When Ba substituting for La in MgLa2Si2 (space group P4/mbm) (on 1 of 12 sublattice sites) is calculated with BEEF-vdW, the D(E) averaged from about 0.4 eV below to about 0.4 eV above EF is 0.467 states/eV per atom.

When the (100) surface plane of MgPbSe2 (space group C2/m) (d_slab = 4.0 Å) is calculated with HSE12, the calculated electronic band gap is 3.1 eV.

We ran rVV10 on an isolated sheet of Sn4GeSe10 (space group C2/m) (2-layer stack) and found that its cleaving energy is 0.4 J/m².

When Sn2SeTe (space group I4_1/amd) is calculated with PBEsol, the heat of formation is -0.3 eV/atom.